DFT results

| crystal | system | functional | remark | result |
|---|---|---|---|---|
| amorphous In-Ga oxide (In:Ga = 3:1) | In atom (bonded to 5 O at 2.02 to 2.30 Å), defect-free, quenched sample 4 | DFT-r2SCAN | such values missed their lab check, which had only other elements; a learned potential made the glass | quadrupole coupling constant C_Q of ¹¹⁵In -260 MHz; asymmetry parameter η of the electric field gradient tensor 0.10 |
| amorphous InGaZnO4 | In atom (bonded to 6 O at 2.09 to 2.38 Å), defect-free, quenched sample 2 | r2SCAN with semicore states | such values missed their lab check, which had only other elements; a learned potential made the glass | quadrupole coupling constant C_Q of ¹¹⁵In 223 MHz |
| non-crystalline In-Zn oxide of metal composition In:Zn = 2:1 | In atom (bonded to 6 O; 3.84 Å from the defect) at interstitial H (charge +1; as a hydroxyl; nearest metals Zn at 2.3 Å, In at 2.6 Å, In at 2.6 Å, Zn at 2.6 Å and In at 2.9 Å) | LAK on r2SCAN geometries | such values missed their lab check, which had only other elements; a learned potential made the glass | quadrupole coupling constant C_Q of ¹¹⁵In 124 MHz |
| amorphous In-Ga-Zn-O (In:Ga:Zn = 4:2:3) | In atom (bonded to 6 O at 2.08 to 2.42 Å), defect-free, quenched sample 6 | HSE06 on r2SCAN geometries | such values missed their lab check, which had only other elements; a learned potential made the glass | quadrupole coupling constant C_Q of ¹¹⁵In -144 MHz |
| amorphous In-Ga-Zn-O (In:Ga:Zn = 2:1:3) | In atom (bonded to 5 O; to 6 O without the defect; 2.45 Å from the defect) at an O vacancy (charge 0; the missing O was bonded to 2 In, 1 Ga and 1 Zn; nearest metals Ga at 1.7 Å, In at 2.1 Å, In at 2.4 Å, Zn at 2.7 Å and Zn at 2.9 Å) | DFT-r2SCAN | such values missed their lab check, which had only other elements; a learned potential made the glass; it may ionize in a larger cell | quadrupole coupling constant C_Q of ¹¹⁵In -253 MHz; asymmetry parameter η of the electric field gradient tensor 0.78 |
| amorphous In-Ga-Zn-O (In:Ga:Zn = 2:1:2) | In atom (with a share of the trapped electrons; neighbours O at 2.12, 2.19, 2.39 and 2.42 Å; nearest metal In at 3.10 Å; 1.85 Å from the defect) at an O vacancy (charge 0; the missing O was bonded to 3 In; nearest metals In at 1.8 Å, In at 1.9 Å, In at 2.5 Å, In at 3.2 Å and Zn at 3.5 Å) | DFT-r2SCAN | such values missed their lab check, which had only other elements; a learned potential made the glass | quadrupole coupling constant C_Q of ¹¹⁵In 254 MHz; asymmetry parameter η of the electric field gradient tensor 0.33 |
| amorphous In-Ga-Zn-O (In:Ga:Zn = 10:1:1) | In atom (bonded to 6 O at 2.06 to 2.43 Å), defect-free, quenched sample 1 | LAK on r2SCAN geometries | such values missed their lab check, which had only other elements; a learned potential made the glass | quadrupole coupling constant C_Q of ¹¹⁵In -192 MHz |
| non-crystalline In-Zn oxide of metal composition In:Zn = 5:1 | In atom (bonded to 5 O; 2.80 Å from the defect) at an O vacancy holding one H (charge +1; as H on metal; the missing O was bonded to 4 In; nearest metals In at 2.0 Å, In at 2.2 Å, In at 2.8 Å, In at 3.0 Å and In at 3.6 Å) | HSE06 on r2SCAN geometries | such values missed their lab check, which had only other elements; a learned potential made the glass | quadrupole coupling constant C_Q of ¹¹⁵In -458 MHz |
| amorphous In-Ga-Zn oxide (In:Ga:Zn = 2:2:1) | In atom (bonded to 6 O at 2.09 to 2.30 Å), defect-free, quenched sample 3 | DFT-r2SCAN | such values missed their lab check, which had only other elements; a learned potential made the glass | quadrupole coupling constant C_Q of ¹¹⁵In -137 MHz; asymmetry parameter η of the electric field gradient tensor 0.70 |
| amorphous In-Ga-Zn-O (In:Ga:Zn = 4:1:1) | In atom (bonded to 6 O; 3.79 Å from the defect) at interstitial H (charge -1; as H on metal; nearest metals In at 1.8 Å, In at 2.1 Å, Zn at 2.2 Å, Zn at 2.8 Å and Ga at 3.0 Å) | DFT-r2SCAN | such values missed their lab check, which had only other elements; a learned potential made the glass; the structure isn't a minimum in HSE06; usually not the lowest form at this charge | quadrupole coupling constant C_Q of ¹¹⁵In 344 MHz; asymmetry parameter η of the electric field gradient tensor 0.69 |
| amorphous In-Zn oxide (In:Zn = 1:1) | In atom (bonded to 5 O; to 6 O without the defect; 3.19 Å from the defect) at an O vacancy holding two H (charge +2; as one H on metal and a hydroxyl; the missing O was bonded to 4 In; nearest metals In at 2.0 Å, In at 2.1 Å, In at 2.4 Å, In at 2.6 Å and In at 3.5 Å) | LAK on r2SCAN geometries | such values missed their lab check, which had only other elements; a learned potential made the glass; the sign means little, as η is near 1 | quadrupole coupling constant C_Q of ¹¹⁵In 144 MHz |
| amorphous In2O3 | In atom (bonded to 5 O at 2.06 to 2.21 Å), defect-free, quenched sample 3 | HSE06 on r2SCAN geometries | such values missed their lab check, which had only other elements; a learned potential made the glass | quadrupole coupling constant C_Q of ¹¹⁵In -239 MHz |